DFT results

Formula	System	Method	Remark	Result
GaN (wurtzite), Nd content 4.17% of cation sites	zero stress, one Ga46Nd2N48 special quasirandom structure (SQS), single-domain	r2SCAN	not checked against measurements	elastic constant C11 334 GPa; elastic constant C12 129 GPa; elastic constant C13 100 GPa; elastic constant C33 365 GPa; elastic constant C44 89 GPa
Ca-Hf co-doped wurtzite AlN with 8.33% Ca and 8.33% Hf on the cation sites	(0001) film, -3% biaxial strain, one Al40Ca4Hf4N48 SQS, single-domain	LDA	not checked against measurements	elastic constant C11 357 GPa; elastic constant C12 172 GPa; elastic constant C13 129 GPa; elastic constant C33 354 GPa; elastic constant C44 78 GPa
polar Pca2₁ phase of ZrO2 with 3.12 cat.% Mg and 3.12 cat.% Mo	stress-free, one Zr30MgMoO64 SQS, monodomain, 1 = long axis, 3 = polarization direction with fluorite as the nonpolar reference	PBEsol	not checked against measurements	elastic constant C11 329 GPa; elastic constant C22 358 GPa; elastic constant C33 351 GPa; elastic constant C23 117 GPa; elastic constant C13 97 GPa; elastic constant C12 127 GPa
polar orthorhombic (Pca21) Hf0.5Zr0.5O2 with Ga on 6.25% of the cation sites and compensating vacancies on 1.56% of the O sites	(111) film at 0% biaxial strain, one quasi-random Hf15Zr15Ga2O63 cell, single domain, axis 1 the long one and 3 along the polarization as counted from fluorite	PBEsol	not checked against measurements	elastic constant C11 330 GPa; elastic constant C22 375 GPa; elastic constant C33 380 GPa; elastic constant C23 130 GPa; elastic constant C13 106 GPa; elastic constant C12 133 GPa
wurtzite ZnO with Li on 16.7% of the cation sites and Y on 16.7% of the cation sites	stress-free, one quasi-random Zn32Li8Y8O48 cell, single domain	r2SCAN	not checked against measurements	elastic constant C11 150 GPa; elastic constant C12 101 GPa; elastic constant C13 85 GPa; elastic constant C33 152 GPa; elastic constant C44 38 GPa
ZnO in the wurtzite structure	(0001)-oriented film, ε = -3% (biaxial), monodomain	LDA	not checked against measurements	elastic constant C11 224 GPa; elastic constant C12 149 GPa; elastic constant C13 141 GPa; elastic constant C33 308 GPa; elastic constant C44 32 GPa
wurtzite BeO with Zn on 41.7% of the cation sites	stress-free, one quasi-random Be28Zn20O48 cell, single domain	HSE06	not checked against measurements	elastic constant C11 193 GPa; elastic constant C12 81 GPa; elastic constant C13 105 GPa; elastic constant C33 324 GPa; elastic constant C44 75 GPa
polar Pca2₁ phase of ZrO2 with 3.12 cat.% Ge and 3.12 cat.% Ti	stress-free, one Zr30GeTiO64 SQS, monodomain, 1 = long axis, 3 = polarization direction with fluorite as the nonpolar reference	r2SCAN	not checked against measurements	elastic constant C11 282 GPa; elastic constant C22 366 GPa; elastic constant C33 375 GPa; elastic constant C23 121 GPa; elastic constant C13 81 GPa; elastic constant C12 103 GPa